First-principles data

Q: What does r2SCAN+rVV10 give for AlN:Zr with compensating cation vacancies, layered hexagonal with the layers fixed flat, cation-site fractions 6.25% Zr and 2.08% vacant (Al₄₄Zr₃N₄₈ SQS supercell, one configuration, coherent with wurtzite (0001) at +2% biaxial strain)?
A: The mean Bader charge of Al is 2.53 e, the mean Bader charge of Zr is 2.32 e and the mean Bader charge of N is -2.46 e.

Q: What does r2SCAN+rVV10 give for layered hexagonal phase of AlN containing beryllium at 8.33% and tin at 8.33% of the cation sites, constrained to stay flat (fully relaxed Al₄₀Be₄Sn₄N₄₈ supercell, one special quasi-random structure)?
A: The mean Bader charge of Al is 2.52 e, the mean Bader charge of Be is 1.75 e, the mean Bader charge of Sn is 2.20 e and the mean Bader charge of N is -2.43 e.

Task: estimate the r2SCAN+rVV10 result for layered hexagonal phase of AlN containing zinc at 16.7% and hafnium at 16.7% of the cation sites, constrained to stay flat (Al₃₂Zn₈Hf₈N₄₈ SQS supercell, one configuration, coherent with wurtzite (0001) at +1% biaxial strain).
Answer: mean Bader charge of Al 2.52 e, mean Bader charge of Zn 1.12 e, mean Bader charge of Hf 2.33 e and mean Bader charge of N -2.25 e

Task: estimate the r2SCAN+rVV10 result for cubic zinc-blende AlN with 4.17% of the cations substituted by Sr and 4.17% by Zr (fully relaxed Al₄₄Sr₂Zr₂N₄₈ supercell, one special quasi-random structure).
Answer: mean Bader charge of Al 2.49 e, mean Bader charge of Zr 2.27 e, mean Bader charge of Sr 1.38 e and mean Bader charge of N -2.43 e

Q: What does r2SCAN+rVV10 give for layered hexagonal (held flat) AlN with Mg on 8.33% of the cation sites and Ti on 8.33% of the cation sites (clamped to the wurtzite phase's (0001) plane at +2% biaxial strain, one quasi-random Al40Mg4Ti4N48 cell)?
A: The mean Bader charge of Al is 2.53 e, the mean Bader charge of Mg is 1.70 e, the mean Bader charge of Ti is 2.06 e and the mean Bader charge of N is -2.42 e.

Q: What does r2SCAN+rVV10 give for rock salt AlN with As on 4.17% of the anion sites (stress-free, Al48N46As2 cell)?
A: The mean Bader charge of Al is 2.53 e, the mean Bader charge of N is -2.54 e and the mean Bader charge of As is -2.42 e.